Simulation summary

r²SCAN + T-matrix and Boltzmann transport predicts that Cu on B's site in zinc-blende BP (F-43m) (charge -2, no free-carrier scattering, 1e20 defects/cm³) (remark: this method missed its lab check on dopants that give free carriers) has a mean phonon-defect scattering rate τ⁻¹ at 1.5 THz from the mass perturbation V_M alone of 0.11 ns⁻¹, a mean phonon-defect scattering rate τ⁻¹ at 2 THz from the mass perturbation V_M alone of 0.38 ns⁻¹, a mean phonon-defect scattering rate τ⁻¹ at 3 THz from the mass perturbation V_M alone of 2.6 ns⁻¹, a mean phonon-defect scattering rate τ⁻¹ at 4 THz from the mass perturbation V_M alone of 14 ns⁻¹, a mean phonon-defect scattering rate τ⁻¹ at 6 THz from the mass perturbation V_M alone of 220 ns⁻¹ and a mean phonon-defect scattering rate τ⁻¹ at 8 THz from the mass perturbation V_M alone of 85 ns⁻¹.
PBEsol (partly with r²SCAN force constants) + T-matrix and Boltzmann transport predicts that Y incorporated on the Ga sublattice (Y(Ga)) in rhombohedral ZnInGaO4 (R3m, rhombohedral) (ordered approximant, 1×10²⁶ neutral defects/m³) (remark: the same calculation in r2SCAN missed its lab check; the real, disordered material conducts heat much less well) has a mean phonon-defect scattering rate τ⁻¹ at 1.5 THz from the mass perturbation V_M alone of 0.048 ns⁻¹.